Simulation summary

- Zn$_4$Mg$_5$Ca$_2$ [No. 71]: DFT-r2SCAN optical absorption per unit volume of a small spherical particle in water between 400 and 700 nm 14 μm²/μm³, optical absorption per unit volume of a small spherical particle in water between 700 and 1350 nm 2.7 μm²/μm³